Calculated properties

## cotunnite (PbCl2), (100) surface, t_film = 15.1 Å
WC results
valence band maximum below the vacuum level: 5.47 eV

## ordered W0.5Mo0.5O3 (space group Pm), two-dimensional structure, number of layers: 1
rVV10 results
remark: doubtful
valence band maximum below the vacuum level: 8.24 eV

## Ga6TeSe3S2 (space group Cm), sheet, 2 layers
LDA results
remark: doubtful
valence band maximum below the vacuum level: 5.78 eV

## Cd3HgZnTe5(010) surface (space group Cm), t_film = 6.8 Å
PBEsol results
valence band maximum below the vacuum level: 5.17 eV